the reaction intermediate for cleavage of the Ti–O bond in Ti(OH)3-OTi(OH)3 (TiO2 cluster model) by HF in aqueous solution (2 further explicit waters, etchant at 1 mol/L, a path on which the metal first binds the new group; at this point: with the bond whole and a new group other than water on the metal) was studied in B3LYP-D4/C-PCM, where its length of the Ti–O bond to the leaving group equals 1.893 angstrom, its Ti–F distance to the incoming group equals 1.856 angstrom and its entering group–reaction centre–leaving group bond angle equals 163 degrees.

the intermediate in the aqueous cleavage of the Ti-O bond of Ti(OH)3-OTi(OH)3 (a cluster model of TiO2) by F⁻ (no further explicit waters, etchant at 1 mol/L, a path on which the metal first binds the new group; at this point: with the bond whole and a new group other than water on the metal) was studied in B3LYP-D4/C-PCM, where its length of the Ti–O bond to the leaving group equals 1.874 angstrom, its Ti–F distance to the incoming group equals 1.850 angstrom and its entering group–reaction centre–leaving group bond angle equals 109 degrees.

Ti(OSiH3)2(OH)–OSiH3 in aqueous solution (before the bond indicated by the dash is attacked) was studied in B3LYP-D4/C-PCM, where its length of the Ti–O bond to the leaving group equals 1.807 angstrom.